First-principles data

formula	symmetry	case	functional	result
InSBr	P3m1	-	HSE06+D3(BJ)	calculated minimum direct band gap 3.327 eV
PbCdSnS3	P3m1	-	r2SCAN meta-GGA	calculated minimum direct band gap 0.736 eV
K<sub>2</sub>LaBiTe<sub>4</sub>	P2/m	-	WC	calculated minimum direct band gap 1.528 eV
Be5Pt	F-43m	-3.6% biaxial strain in the (001) plane	HSE12	calculated minimum direct band gap 1.133 eV
Ga<sub>2</sub>AlN<sub>2</sub>P	Imm2	ε<sub>biax</sub> = +1% in the (100) plane	HSE06 hybrid DFT	calculated minimum direct band gap 1.023 eV; elastic strain energy 2.815 meV atom⁻¹; mean biaxial stress (tension positive) 3.283 GPa
In<sub>2</sub>BP<sub>3</sub>	I-4m2	ε<sub>biax</sub> = -0.5% in the (001) plane	HSE06 hybrid DFT	calculated minimum direct band gap 1.107 eV
Al4GaInP2As4	Cm	+1% biaxial strain parallel to (100)	mTASK	calculated minimum direct band gap 2.965 eV
MgCdO<sub>2</sub>	R3m	pressurized to 4 GPa	evGW@r²SCAN	calculated minimum direct band gap 2.802 eV